Simulation summary

We ran HSE06 on r2SCAN+rVV10 geometries on antipolar orthorhombic (Pbca) HfO2 with Be on 3.12% of the cation sites and compensating vacancies on 1.56% of the O sites (clamped to the polar phase's (111) plane at +2% biaxial strain, in its own lowest orientation, one quasi-random Hf31BeO63 cell) (remark: not checked against measurements) and found that its energy relative to the polar orthorhombic Pca2_1 film is 11.8 meV per formula unit.
When La/Nb co-substituted ZrO2 (monoclinic, P21/c) with cation fractions of 6.25% and 6.25%, respectively (clamped to the polar phase's (001) plane at +2% biaxial strain, in its own lowest orientation, one quasi-random Zr28La2Nb2O64 cell) is calculated with HSE06 on r2SCAN+rVV10 geometries (remark: not checked against measurements), the energy relative to the polar orthorhombic Pca2_1 film is -77.6 meV per formula unit.
We ran r2SCAN+rVV10 on Sn-doped antipolar orthorhombic Pbca HfO2 with 6.25% of the cation sites occupied by Sn (clamped to the polar phase's (001) plane at +2% biaxial strain, in its own lowest orientation, one quasi-random Hf30Sn2O64 cell) (remark: not checked against measurements) and found that its energy relative to the polar orthorhombic Pca2_1 film is -21.0 meV per formula unit.
When ZrO2 in the tetragonal P42/nmc phase (clamped to the polar phase's (011) plane at -1% biaxial strain, in its own lowest orientation) is calculated with HSE06 on r2SCAN+rVV10 geometries (remark: the same calculation in r2SCAN+rVV10 missed its lab check), the energy relative to the polar orthorhombic Pca2_1 film is 27.8 meV per formula unit.
We ran LDA on Er:ZrO2 in the antipolar Pbca phase, 6.25 cation% Er, with compensating V_O on 1.56% of O sites (clamped to the polar phase's (111) plane at -2% biaxial strain, in its own lowest orientation, one quasi-random Zr30Er2O63 cell) (remark: not checked against measurements) and found that its energy relative to the polar orthorhombic Pca2_1 film is -9.7 meV per formula unit.
When P42/nmc-phase Hf0.5Zr0.5O2 whose cation sites are 12.5% Sc and whose O sites are 3.12% vacant, the vacancies compensating the dopant (clamped to the polar phase's (001) plane at 0% biaxial strain, in its own lowest orientation, one quasi-random Hf14Zr14Sc4O62 cell) is calculated with PBEsol (remark: the same calculation in r2SCAN+rVV10 missed its lab check; the tetragonal cell has distorted in this method), the energy relative to the polar orthorhombic Pca2_1 film is 11.2 meV per formula unit.
When polar orthorhombic (Pca21) HfO2 with Lu on 6.25% of the cation sites and compensating vacancies on 1.56% of the O sites (clamped to the polar phase's (111) plane at 0% biaxial strain, in its own lowest orientation, one quasi-random Hf30Lu2O63 cell) is calculated with LDA (remark: not checked against measurements), the energy relative to the polar orthorhombic Pca2_1 film is 0.0 meV per formula unit.
We ran PBEsol on vacancy-compensated Er-doped Pca2₁ Hf0.5Zr0.5O2, Er on 6.25% of cation sites and vacancies on 1.56% of O sites (clamped to the polar phase's (111) plane at 0% biaxial strain, in its own lowest orientation, one quasi-random Hf15Zr15Er2O63 cell) (remark: not checked against measurements) and found that its energy relative to the polar orthorhombic Pca2_1 film is 0.0 meV per formula unit.
We ran LDA on the antipolar o-phase (Pbca) of HfO2 in which N replaces 3.12% of the host anions and charge-balancing vacancies take up 1.56% of the O sublattice (clamped to the polar phase's (111) plane at +2% biaxial strain, in its own lowest orientation, Hf32O61N2 cell) (remark: not checked against measurements) and found that its energy relative to the polar orthorhombic Pca2_1 film is -11.8 meV per formula unit.
When tetragonal (P42/nmc) Hf0.5Zr0.5O2 with Lu on 6.25% of the cation sites and compensating vacancies on 1.56% of the O sites (clamped to the polar phase's (111) plane at -2% biaxial strain, in its own lowest orientation, one quasi-random Hf15Zr15Lu2O63 cell) is calculated with HSE06 on r2SCAN+rVV10 geometries (remark: the same calculation in r2SCAN+rVV10 missed its lab check; the tetragonal cell is distorted, and is tetragonal only on average), the energy relative to the polar orthorhombic Pca2_1 film is -0.9 meV per formula unit.
We ran PBEsol on Sc:HfO2 in the antipolar Pbca phase, 6.25 cation% Sc, with compensating V_O on 1.56% of O sites (clamped to the polar phase's (001) plane at +1% biaxial strain, in its own lowest orientation, one quasi-random Hf30Sc2O63 cell) (remark: not checked against measurements) and found that its energy relative to the polar orthorhombic Pca2_1 film is -17.0 meV per formula unit.